Computed values

Crystal & Space group & Case & Functional & Remark & Result \\
\hline
hydroxylated monoclinic HfO2(-111), with 2.3 terminal OH, 2.3 bridging OH and 2.3 H2O per nm² & - & reaction O-H* + SiMe3(NMe2) → O-SiMe3* + HNMe2 (first ligand exchange), 1.31 nm² cell & HSE06-D3(BJ)//r²SCAN+rVV10 & not checked against measurements; includes a rearrangement after desorption; the by-product is still bonded & desorption energy of the gaseous product -0.35 eV \\
Sc-doped wurtzite AlN with Sc on 33.3% of cation sites & - & stress-free, one quasi-random Al32Sc16N48 cell, single domain & HSE06 & - & piezoelectric constant d33 22.6 pm/V; piezoelectric constant d31 -8.1 pm/V; piezoelectric constant d15 -2.2 pm/V; piezoelectric constant d33,f of a clamped film (along c) 12.17 pm/V \\
dimethylaluminum chloride on Ge(100)(2×1) with one H on every dimer atom & - & coverage 0.78 per nm², intact & r²SCAN+rVV10 & not checked against measurements; counts from the monomer, though the vapour can be largely dimers & adsorption energy (negative if bound) -0.68 eV \\
gas-phase electron–BH$_{2}$F collision process yielding the BHF⁺ fragment ion, a neutral H atom and 2 free electrons & - & - & r²SCAN-D4//ωB97X-D3(BJ) & not checked against measurements & thermochemical threshold energy at 0 K 12.39 eV \\
N$_{2}$ molecule at an interstitial site in amorphous InGaZnO with an In:Ga:Zn ratio of 1:1:2 & - & charge 0, as an N2 molecule, with N bonded to no metal, and N bonded to no metal & r2SCAN & a learned potential made the glass & N-N bond length 1.094 Å; highest harmonic wavenumber of the defect's atoms, with the host held 2392 cm-1; mean Bader charge of that N -0.04 e \\
Σ99 (557)[1-10] symmetric tilt grain boundary in rock-salt TiN & - & - & RPBE & not checked against measurements & work of separation 2.95 J/m² \\
cubic Co & Fm$\bar{3}$m & freestanding 1-nm-thick (111)-oriented thin film, 5 atomic layers & RPBE on rescaled PBEsol geometries & a lower magnetic state may have been missed & density of states at the Fermi level 1.56 states/(eV atom) \\
NH3 adsorbed on Ru(0001) precovered with 1.9 chd per nm² & - & 1.59 nm² cell, chd: 1,3-cyclohexadiene & optB88-vdW//rev-vdW-DF2 & the same calculation in rev-vdW-DF2 missed its lab check on clean surfaces; the clean surface's cell may differ in width & change in adsorption energy from the clean surface (positive if weaker) 0.23 eV \\
surface reaction C$_{6}$H$_{6}$(ads) + O(ads) → cyclo[CCHCHCHCHCH](ads) + OH(ads) on W(110) & - & - & rev-vdW-DF2 & not checked against measurements & reaction energy (each species adsorbed separately) 1.24 eV \\
α-Al$_{2}$O$_{3}$ & R$\bar{3}$c & Si at the Al position, charge -1, no free-carrier scattering, 1e20 defects/cm³ & HSE06 (partly with r²SCAN force constants) + T-matrix and Boltzmann transport & the same calculation in r2SCAN missed its lab check on dopants that give free carriers; the defect's scattering is probably a little low & mean phonon-defect scattering rate (2 THz) 1.5 ns⁻¹; mean phonon-defect scattering rate (3 THz) 9.8 ns⁻¹; mean phonon-defect scattering rate (4 THz) 54 ns⁻¹; mean phonon-defect scattering rate (6 THz) 240 ns⁻¹; mean phonon-defect scattering rate (8 THz) 190 ns⁻¹; mean phonon-defect scattering rate (12 THz) 190 ns⁻¹ \\
tetragonal La$_{2}$Rh$_{2}$In & P4/mbm & r2SCAN structure & r2SCAN & - & ballistic conductance per area (across the (001) plane) 0.382 ×10¹⁵ S/m²; ballistic conductance per area (across the (100) plane) 0.260 ×10¹⁵ S/m²; ballistic conductance per area (across the (110) plane) 0.259 ×10¹⁵ S/m²; ballistic conductance per area (across the (101) plane) 0.371 ×10¹⁵ S/m²; ballistic conductance per area (across the (111) plane) 0.358 ×10¹⁵ S/m² \\
reaction of [Fe(H$_{2}$O)$_{6}$]³⁺ with CH$_{3}$O$_{3}$S⁻ in water to give [Fe(CH$_{3}$O$_{3}$S)(H$_{2}$O)$_{5}$]²⁺ and H$_{2}$O & - & ligand, in any protonation state: methanesulfonate & r²SCAN-D4/SMD//B3LYP-D4 with 12 explicit outer waters & the same calculation in ωB97M-V/SMD missed its lab check; the method's mean absolute error on like measurements is 1.9 log units & log10 of the binding constant at 25 °C 2.4 \\
aqueous half-reaction [Cr(OH)(H2O)5]²⁺ + e⁻ ⇌ [Cr(OH)(H2O)4]⁺ + H2O & - & - & ωB97M-V/SMD//B3LYP-D4 with 12 explicit outer waters & the method's mean absolute error on like measurements is 0.19 V & standard reduction potential vs SHE -0.63 V \\
cleavage of the SnCl$_{2}$–CO bond in gas-phase SnCl$_{2}$(CO) & - & - & B2GP-PLYP-D3(BJ)//ωB97X-D3(BJ) & not checked against measurements & bond dissociation energy at 0 K 0.20 eV \\
amorphous TiO$_{2}$ with 4.1×10¹⁴ OH/cm² & - & HfCl4 adsorbed on a full inhibitor layer of pyridine (bound by pyridine + H* → C5H6N*; 1.4 per nm²), 1.46 nm² cell & transition-state theory on r²SCAN+rVV10 & not checked against measurements; one patch of a glass that a learned potential made; the reference layer relaxed to a lower form; with estimated vibrations & Arrhenius activation energy of molecular desorption (250 °C) 1.64 eV; log10 of the prefactor of molecular desorption in s⁻¹ (250 °C) 17.8; log10 of the rate constant of molecular desorption in s⁻¹ (150 °C) -1.7; log10 of the rate constant of molecular desorption in s⁻¹ (250 °C) 2.0; log10 of the rate constant of molecular desorption in s⁻¹ (350 °C) 4.6 \\
amorphous HfO$_{2}$ layer deposited on amorphous InGa$_{3}$Zn$_{2}$O$_{8}$ & - & interface 1 & HSE06 & one small model of the interface; this method missed its lab check & valence band offset (VBM of amorphous InGa3Zn2O8 less that of amorphous HfO2) -0.56 eV; conduction band offset (CBM of amorphous HfO2 less that of amorphous InGa3Zn2O8) 3.25 eV \\